When AgCoIrF6 [P-31c] is calculated with r²SCAN+U, the elastic stiffness C11 is 99.7 GPa, the elastic stiffness C12 is 64.3 GPa, the elastic stiffness C13 is 46.9 GPa, the elastic stiffness C33 is 46.3 GPa, the elastic stiffness C44 is 16.4 GPa and the elastic stiffness C15 is 3.7 GPa.